Calculated properties

* monoclinic HfO<sub>2</sub>, gold in an interstitial position, total magnetic moment 1 μB for q = +2 and 0 μB for q = +1: r2SCAN meta-GGA (remark: one charge is never the lowest (negative U); one vibration describes it poorly; the host also self-traps holes; such barriers missed their lab check, and real ones can be far lower) classical capture barrier from the configuration-coordinate curves (hole capture at charge +1) 0.01 eV, Marcus capture barrier (hole capture at charge +1) 0.01 eV